KCN5O2 [Cc], -1.5% biaxial strain in the (001) plane / DD-RSH-CAM / calculated band gap: 6.63 eV
neptunium [#229] / LDA / density of states within about 0.2 eV of the Fermi level: 3.378 states/eV per atom / mean Fermi velocity: 2.901 10⁵ m/s
intermetallic BaCa2Zn2Ga2 [#166] / rSCAN / calculated band gap: 0.00 eV
cubic nickel oxide / EV93 / spin polarisation near the Fermi level: 17.73 %
intermetallic WAl8 [#139] / r2SCAN (remark: doubtful: the cell is unstable against strain in DFT) / elastic constant C11: 106.2 GPa / elastic constant C12: 146.3 GPa / elastic constant C13: 84.29 GPa / elastic constant C33: 172.3 GPa / elastic constant C44: 27.55 GPa
C4H4TlI3N2 [#2], at 4 GPa / HSE06+D3(BJ) (remark: doubtful) / hole mass (harmonic mean over directions): 2.322 m_e
Cd4SSeTe2 [#121] / Stillinger-Weber (force field) / volume: 29.9 Å³ per atom
Al3CuIrNiY3 [#189] / SevenNet-0 (machine-learned potential) / volume: 19.1 Å³ per atom